DFT results

Task: estimate the LDA result for the As_S defect in SnPb4SSe4 in R3m (1 of 4 replaced) (remark: doubtful: it includes the strain energy of another functional's geometry).
Answer: ΔE_sub 1.29 eV